DFT results

1. underdense amorphous InGaZnO4 of density 4.75 g/cm³, O atom (bonded to 2 Ga and 1 Zn; 3.48 Å from the defect) at interstitial H (charge -1; as a hydroxyl; nearest metals Zn at 2.3 Å, In at 2.6 Å, In at 2.7 Å, In at 2.8 Å and Ga at 2.9 Å): DFT (r2SCAN) (remark: such values missed their lab check; a learned potential made the glass; metals trap two of the electrons, and in HSE06 such forms are almost never as stable as charge +1; includes a lasting rearrangement of the glass; the sign means little, as η is near 1) quadrupole coupling C_Q of ¹⁷O -5.15 MHz, field-gradient asymmetry η 0.92